Simulation summary

Mg3Y3Cu2Ga (P-62m), Cd substitutional on Mg (Cd_Mg), on 1 of 9 sublattice sites
functional: DFT (r2SCAN)
unit-cell edge length a: 7.436 angstrom
lattice parameter c: 4.089 angstrom
⟨d_NN⟩ (dopant site, 12-fold coordination): 3.126 angstrom
relative change in volume per atom: -0.398 %

CaMnRuGe2 (I-4m2)
functional: DFT (LDA)
density of states N(E) averaged over approximately E_F ± 0.2 eV: 0.501 states/eV per atom
DOS spin polarization near E_F: -6.09 %
max. atomic spin moment m_s: 2.469 μB

Sc4CNO2 (I4/mmm), (100) surface, 6.7 Å film
functional: DFT (r2SCAN)
γ_surf: 1.27 J/m^2

Y3Te2S2 (C2/m), (001) surface, 14.4 Å film
functional: hybrid DFT (HSE06)
work function Φ: 4.02 eV

Hf2Ta2GaSi (C2)
functional: PET-OMat-S (machine-learned potential)
θ_D from the mean sound velocity: 336.5 K

Cs4F3Br (Pmmm)
functional: DFT (PBEsol)
remark: doubtful
m_h* (harmonic average over directions): 0.982 m0

Ba4TeI4 (110) surface (C2/m), t_film = 9.2 Å
functional: BLYP
ionization energy: 1.45 eV

CuAsO4 (I-4), neutral Cu-on-As antisite defect (Cu_As), calculated in a cell of 24 atoms
functional: DFT (r2SCAN)
total magnetic moment per cell: 4 μB
max. atomic spin moment m_s: 0.922 μB

Ti5Co6Cu (C2/m), neutral Ti-site vacancy (V_Ti) (site 1 of 3), calculated in a cell of 24 atoms
functional: DFT (LDA)
density of states N(E) averaged over approximately E_F ± 0.4 eV: 0.720 states/eV per atom

LaAgSeTe (R-3m)
functional: DFT (r2SCAN)
CBM effective mass: 0.67 m0

LaNiO3 (R-3c), Hf substitutional on Ni (Hf_Ni), doped with 25% hafnium
functional: DFT (PBEsol)
density of states N(E) averaged over approximately E_F ± 0.4 eV: 0.247 states/eV per atom
DOS spin polarization near E_F: 2.42 %
total magnetic moment per cell: 3.434 μB
max. atomic spin moment m_s: 1.054 μB

V2W (10-10) surface (P-3m1), t_film = 14.7 Å
functional: hybrid DFT (HSE06)
remark: doubtful: it includes the strain energy of another functional's geometry
γ_surf: 3.15 J/m^2